[r2SCAN+U] triclinic Mn1 O6 V1 W1 (P-1, No. 2): mean Bader effective charge QB of Mn = 1.66 e, mean Bader effective charge QB of V = 2.18 e, mean Bader effective charge QB of W = 3.16 e, mean Bader effective charge QB of O = -1.17 e
[r2SCAN] orthorhombic Cu3 La2 Sn6 (Cmcm, No. 63): mean Bader effective charge QB of La = 1.45 e, mean Bader effective charge QB of Cu = -0.38 e, mean Bader effective charge QB of Sn = -0.29 e
[r2SCAN] Zr10CrSb5 (I422): mean Bader effective charge QB of Zr = 0.95 e, mean Bader effective charge QB of Cr = -0.90 e, mean Bader effective charge QB of Sb = -1.73 e
[r2SCAN] SrAu3Al4 (P4/mmm): mean Bader effective charge QB of Sr = 1.43 e, mean Bader effective charge QB of Au = -2.78 e, mean Bader effective charge QB of Al = 1.73 e
[r2SCAN] tetragonal As1 Ba1 Ni2 Sb1 (I4mm, No. 107): mean Bader effective charge QB of Ba = 1.30 e, mean Bader effective charge QB of Ni = -0.08 e, mean Bader effective charge QB of Sb = -0.43 e, mean Bader effective charge QB of As = -0.70 e
[r2SCAN] tetragonal Cr1 Mn1 Ni2 (I-4m2, No. 119): mean Bader effective charge QB of Cr = 0.63 e, mean Bader effective charge QB of Mn = 0.38 e, mean Bader effective charge QB of Ni = -0.51 e
[r2SCAN+U] tetragonal Cr1 O4 Y1 (I4122, No. 98): mean Bader effective charge QB of Y = 2.31 e, mean Bader effective charge QB of Cr = 2.11 e, mean Bader effective charge QB of O = -1.11 e
[r2SCAN+U] orthorhombic Al2 Fe1 O8 Te1 (Cmmm, No. 65): mean Bader effective charge QB of Fe = 1.89 e, mean Bader effective charge QB of Al = 2.60 e, mean Bader effective charge QB of Te = 3.49 e, mean Bader effective charge QB of O = -1.32 e
[r2SCAN+rVV10] triclinic Cl8 Li2 Pa1 Pb1 (P-1, No. 2): mean Bader effective charge QB of Li = 0.90 e, mean Bader effective charge QB of Pb = 1.36 e, mean Bader effective charge QB of Pa = 2.50 e, mean Bader effective charge QB of Cl = -0.71 e
[r2SCAN] cubic Ba2 O6 Ru1 Y1 (Fm-3m, No. 225): mean Bader effective charge QB of Ba = 1.58 e, mean Bader effective charge QB of Y = 2.19 e, mean Bader effective charge QB of Ru = 2.15 e, mean Bader effective charge QB of O = -1.25 e
[r2SCAN] hexagonal C2 Cs2 (P-62m, No. 189): mean Bader effective charge QB of Cs = 0.80 e, mean Bader effective charge QB of C = -0.80 e
[r2SCAN+U] monoclinic Al1 Cr2 O8 Sr1 (Cm, No. 8): mean Bader effective charge QB of Sr = 1.70 e, mean Bader effective charge QB of Al = 2.61 e, mean Bader effective charge QB of Cr = 2.18 e, mean Bader effective charge QB of O = -1.08 e
[r2SCAN] cubic F6 Sn1 Zr1 (Fm-3m, No. 225): mean Bader effective charge QB of Zr = 2.89 e, mean Bader effective charge QB of Sn = 1.75 e, mean Bader effective charge QB of F = -0.77 e
[r2SCAN] orthorhombic In1 La3 Mg2 Pd3 (Amm2, No. 38): mean Bader effective charge QB of La = 1.35 e, mean Bader effective charge QB of Mg = 1.26 e, mean Bader effective charge QB of Pd = -2.04 e, mean Bader effective charge QB of In = -0.43 e
[r2SCAN] orthorhombic Ag1 Pt5 Sc6 (Immm, No. 71): mean Bader effective charge QB of Sc = 1.66 e, mean Bader effective charge QB of Pt = -1.81 e, mean Bader effective charge QB of Ag = -0.93 e
[r2SCAN+rVV10] Y3SbAs2 (P-3m1): mean Bader effective charge QB of Y = 1.79 e, mean Bader effective charge QB of Sb = -1.68 e, mean Bader effective charge QB of As = -1.84 e